First-principles data

Compound	Symmetry	System	Method	Bond angle W-H-W [degrees]
2H-WSe2	P63/mmc	Re on W's site next to interstitial H, 2H polytype, at the measured lattice, charge 0, C2v symmetry, atom: the defect's H, with 2 W as neighbours	r²SCAN	126